Simulation summary

TiSn2S3Se3 [R3, #146], uniaxial strain ∥ [11-20]: +2% by r²SCAN+rVV10 -> computed electronic band gap 0.23 eV
Ti4ZrTe10 [P-3m1] by optPBE-vdW -> enthalpy of formation -0.75 eV atom⁻¹